DFT results

B + Ta system (two neutral atoms in free space), lowest electronic state found
functional: scalar-relativistic r²SCAN
highest occupied molecular orbital energy at a separation of 0.15 Å: -5.04 eV
highest occupied molecular orbital energy at a separation of 0.2 Å: -4.57 eV
highest occupied molecular orbital energy at a separation of 0.25 Å: -5.81 eV
highest occupied molecular orbital energy at a separation of 0.3 Å: -6.04 eV
highest occupied molecular orbital energy at a separation of 0.35 Å: -5.93 eV
highest occupied molecular orbital energy at a separation of 0.4 Å: -5.01 eV

H + Re system (two neutral atoms in free space), lowest electronic state found
functional: scalar-relativistic r²SCAN
highest occupied molecular orbital energy at a separation of 0.07 Å: -5.08 eV
highest occupied molecular orbital energy at a separation of 0.1 Å: -5.12 eV
highest occupied molecular orbital energy at a separation of 0.125 Å: -5.16 eV
highest occupied molecular orbital energy at a separation of 0.15 Å: -5.25 eV
highest occupied molecular orbital energy at a separation of 0.2 Å: -5.25 eV
highest occupied molecular orbital energy at a separation of 0.25 Å: -5.27 eV

Nb + W system (two neutral atoms in free space), lowest electronic state found
functional: scalar-relativistic r²SCAN
highest occupied molecular orbital energy at a separation of 0.35 Å: -4.34 eV
highest occupied molecular orbital energy at a separation of 0.4 Å: -3.05 eV
highest occupied molecular orbital energy at a separation of 0.45 Å: -2.67 eV
highest occupied molecular orbital energy at a separation of 0.5 Å: -1.98 eV
highest occupied molecular orbital energy at a separation of 0.6 Å: -2.01 eV
highest occupied molecular orbital energy at a separation of 0.7 Å: -2.00 eV

Fe + Bi system (two neutral atoms in free space), lowest electronic state found
functional: scalar-relativistic r²SCAN
highest occupied molecular orbital energy at a separation of 1.4 Å: -4.65 eV
highest occupied molecular orbital energy at a separation of 1.5 Å: -4.38 eV
highest occupied molecular orbital energy at a separation of 1.6 Å: -4.63 eV
highest occupied molecular orbital energy at a separation of 1.8 Å: -4.39 eV
highest occupied molecular orbital energy at a separation of 2 Å: -4.88 eV
highest occupied molecular orbital energy at a separation of 2.2 Å: -4.78 eV

an isolated pair of neutral Ag and Os atoms, lowest electronic state found
functional: scalar-relativistic r²SCAN
highest occupied molecular orbital energy at a separation of 1.5 Å: -4.71 eV
highest occupied molecular orbital energy at a separation of 1.6 Å: -4.39 eV
highest occupied molecular orbital energy at a separation of 1.8 Å: -3.92 eV
highest occupied molecular orbital energy at a separation of 2 Å: -4.00 eV
highest occupied molecular orbital energy at a separation of 2.2 Å: -3.98 eV
highest occupied molecular orbital energy at a separation of 2.4 Å: -3.97 eV

I + Bi system (two neutral atoms in free space), lowest electronic state found
functional: scalar-relativistic r²SCAN
highest occupied molecular orbital energy at a separation of 1.5 Å: -3.80 eV
highest occupied molecular orbital energy at a separation of 1.6 Å: -3.91 eV
highest occupied molecular orbital energy at a separation of 1.8 Å: -4.12 eV
highest occupied molecular orbital energy at a separation of 2 Å: -4.35 eV
highest occupied molecular orbital energy at a separation of 2.2 Å: -4.62 eV
highest occupied molecular orbital energy at a separation of 2.4 Å: -4.90 eV

As + Sb system (two neutral atoms in free space), lowest electronic state found
functional: scalar-relativistic r²SCAN
highest occupied molecular orbital energy at a separation of 2.2 Å: -6.53 eV

O + Sn system (two neutral atoms in free space), lowest electronic state found
functional: scalar-relativistic r²SCAN
highest occupied molecular orbital energy at a separation of 0.2 Å: -6.10 eV
highest occupied molecular orbital energy at a separation of 0.25 Å: -5.82 eV
highest occupied molecular orbital energy at a separation of 0.3 Å: -5.63 eV
highest occupied molecular orbital energy at a separation of 0.35 Å: -5.17 eV
highest occupied molecular orbital energy at a separation of 0.4 Å: -4.06 eV
highest occupied molecular orbital energy at a separation of 0.45 Å: -3.15 eV

an isolated pair of neutral Mg and Rb atoms, lowest electronic state found
functional: scalar-relativistic r²SCAN
highest occupied molecular orbital energy at a separation of 0.2 Å: -4.40 eV
highest occupied molecular orbital energy at a separation of 0.25 Å: -4.48 eV
highest occupied molecular orbital energy at a separation of 0.3 Å: -4.10 eV
highest occupied molecular orbital energy at a separation of 0.35 Å: -3.46 eV
highest occupied molecular orbital energy at a separation of 0.4 Å: -3.16 eV
highest occupied molecular orbital energy at a separation of 0.45 Å: -2.91 eV

an isolated pair of neutral S and Ca atoms, lowest electronic state found
functional: scalar-relativistic r²SCAN
highest occupied molecular orbital energy at a separation of 0.45 Å: -2.56 eV
highest occupied molecular orbital energy at a separation of 0.5 Å: -2.96 eV
highest occupied molecular orbital energy at a separation of 0.6 Å: -3.47 eV
highest occupied molecular orbital energy at a separation of 0.7 Å: -4.05 eV
highest occupied molecular orbital energy at a separation of 0.8 Å: -4.16 eV
highest occupied molecular orbital energy at a separation of 0.9 Å: -2.30 eV

an isolated pair of neutral Cr and Ba atoms, lowest electronic state found
functional: scalar-relativistic r²SCAN
highest occupied molecular orbital energy at a separation of 0.3 Å: -4.37 eV
highest occupied molecular orbital energy at a separation of 0.35 Å: -5.50 eV
highest occupied molecular orbital energy at a separation of 0.4 Å: -4.67 eV
highest occupied molecular orbital energy at a separation of 0.45 Å: -5.56 eV
highest occupied molecular orbital energy at a separation of 0.5 Å: -5.37 eV
highest occupied molecular orbital energy at a separation of 0.6 Å: -4.96 eV

O + Cu system (two neutral atoms in free space), lowest electronic state found
functional: scalar-relativistic r²SCAN
highest occupied molecular orbital energy at a separation of 0.9 Å: -5.64 eV
highest occupied molecular orbital energy at a separation of 1 Å: -5.61 eV
highest occupied molecular orbital energy at a separation of 1.1 Å: -6.17 eV
highest occupied molecular orbital energy at a separation of 1.2 Å: -6.04 eV
highest occupied molecular orbital energy at a separation of 1.3 Å: -5.92 eV
highest occupied molecular orbital energy at a separation of 1.4 Å: -5.82 eV

Cr + Cs system (two neutral atoms in free space), lowest electronic state found
functional: scalar-relativistic r²SCAN
highest occupied molecular orbital energy at a separation of 0.7 Å: -4.38 eV
highest occupied molecular orbital energy at a separation of 0.8 Å: -3.85 eV
highest occupied molecular orbital energy at a separation of 0.9 Å: -4.06 eV
highest occupied molecular orbital energy at a separation of 1 Å: -4.69 eV
highest occupied molecular orbital energy at a separation of 1.1 Å: -4.58 eV
highest occupied molecular orbital energy at a separation of 1.2 Å: -4.02 eV

Sr + Hf system (two neutral atoms in free space), lowest electronic state found
functional: scalar-relativistic r²SCAN
highest occupied molecular orbital energy at a separation of 0.35 Å: -3.60 eV
highest occupied molecular orbital energy at a separation of 0.4 Å: -4.16 eV
highest occupied molecular orbital energy at a separation of 0.45 Å: -4.28 eV
highest occupied molecular orbital energy at a separation of 0.5 Å: -4.88 eV
highest occupied molecular orbital energy at a separation of 0.6 Å: -4.85 eV
highest occupied molecular orbital energy at a separation of 0.7 Å: -4.85 eV

Li + Ag system (two neutral atoms in free space), lowest electronic state found
functional: scalar-relativistic r²SCAN
highest occupied molecular orbital energy at a separation of 0.35 Å: -4.03 eV
highest occupied molecular orbital energy at a separation of 0.4 Å: -4.04 eV
highest occupied molecular orbital energy at a separation of 0.45 Å: -4.03 eV
highest occupied molecular orbital energy at a separation of 0.5 Å: -4.00 eV
highest occupied molecular orbital energy at a separation of 0.6 Å: -3.92 eV
highest occupied molecular orbital energy at a separation of 0.7 Å: -3.75 eV

S + Zr system (two neutral atoms in free space), lowest electronic state found
functional: scalar-relativistic r²SCAN
highest occupied molecular orbital energy at a separation of 1.8 Å: -3.62 eV
highest occupied molecular orbital energy at a separation of 2 Å: -4.02 eV

Ne + Ba system (two neutral atoms in free space), lowest electronic state found
functional: scalar-relativistic r²SCAN
highest occupied molecular orbital energy at a separation of 0.6 Å: -2.55 eV
highest occupied molecular orbital energy at a separation of 0.7 Å: -2.85 eV
highest occupied molecular orbital energy at a separation of 0.8 Å: -3.06 eV
highest occupied molecular orbital energy at a separation of 0.9 Å: -3.10 eV
highest occupied molecular orbital energy at a separation of 1 Å: -3.12 eV
highest occupied molecular orbital energy at a separation of 1.1 Å: -3.12 eV

Mg + Cr system (two neutral atoms in free space), lowest electronic state found
functional: scalar-relativistic r²SCAN
highest occupied molecular orbital energy at a separation of 1 Å: -3.15 eV
highest occupied molecular orbital energy at a separation of 1.1 Å: -3.00 eV
highest occupied molecular orbital energy at a separation of 1.2 Å: -2.81 eV
highest occupied molecular orbital energy at a separation of 1.3 Å: -3.08 eV
highest occupied molecular orbital energy at a separation of 1.4 Å: -3.03 eV
highest occupied molecular orbital energy at a separation of 1.5 Å: -2.95 eV

Cd + I system (two neutral atoms in free space), lowest electronic state found
functional: scalar-relativistic r²SCAN
highest occupied molecular orbital energy at a separation of 2.4 Å: -5.36 eV
highest occupied molecular orbital energy at a separation of 2.6 Å: -5.63 eV

Zn + Re system (two neutral atoms in free space), lowest electronic state found
functional: scalar-relativistic r²SCAN
highest occupied molecular orbital energy at a separation of 0.35 Å: -5.67 eV
highest occupied molecular orbital energy at a separation of 0.4 Å: -5.32 eV
highest occupied molecular orbital energy at a separation of 0.45 Å: -5.34 eV
highest occupied molecular orbital energy at a separation of 0.5 Å: -5.38 eV
highest occupied molecular orbital energy at a separation of 0.6 Å: -4.82 eV
highest occupied molecular orbital energy at a separation of 0.7 Å: -4.42 eV

pair of neutral Mn atoms in vacuum, lowest electronic state found
functional: scalar-relativistic r²SCAN
highest occupied molecular orbital energy at a separation of 1.8 Å: -3.01 eV
highest occupied molecular orbital energy at a separation of 2 Å: -3.70 eV
highest occupied molecular orbital energy at a separation of 2.2 Å: -4.02 eV
highest occupied molecular orbital energy at a separation of 2.4 Å: -3.51 eV

an isolated pair of neutral Cl and Cs atoms, lowest electronic state found
functional: scalar-relativistic r²SCAN
highest occupied molecular orbital energy at a separation of 0.6 Å: -3.83 eV
highest occupied molecular orbital energy at a separation of 0.7 Å: -4.02 eV
highest occupied molecular orbital energy at a separation of 0.8 Å: -2.99 eV
highest occupied molecular orbital energy at a separation of 0.9 Å: -4.53 eV
highest occupied molecular orbital energy at a separation of 1 Å: -2.89 eV
highest occupied molecular orbital energy at a separation of 1.1 Å: -2.03 eV

Na + Pt system (two neutral atoms in free space), lowest electronic state found
functional: scalar-relativistic r²SCAN
highest occupied molecular orbital energy at a separation of 1.2 Å: -2.76 eV
highest occupied molecular orbital energy at a separation of 1.3 Å: -3.06 eV
highest occupied molecular orbital energy at a separation of 1.4 Å: -3.62 eV
highest occupied molecular orbital energy at a separation of 1.5 Å: -4.25 eV
highest occupied molecular orbital energy at a separation of 1.6 Å: -4.76 eV
highest occupied molecular orbital energy at a separation of 1.8 Å: -4.59 eV

Li + Zn system (two neutral atoms in free space), lowest electronic state found
functional: scalar-relativistic r²SCAN
highest occupied molecular orbital energy at a separation of 0.07 Å: -5.98 eV
highest occupied molecular orbital energy at a separation of 0.1 Å: -5.92 eV
highest occupied molecular orbital energy at a separation of 0.125 Å: -5.86 eV
highest occupied molecular orbital energy at a separation of 0.15 Å: -5.79 eV
highest occupied molecular orbital energy at a separation of 0.2 Å: -5.63 eV
highest occupied molecular orbital energy at a separation of 0.25 Å: -5.52 eV